First-principles data

SiMe3Cl adsorbed on bare bixbyite In2O3(111), coverage 0.56 per nm², intact
functional: rev-vdW-DF2//r2SCAN+rVV10
remark: not checked against measurements; at best metastable, as a reacted form is lower in r2SCAN+rVV10
E_ads (negative for stable adsorption): -0.84 eV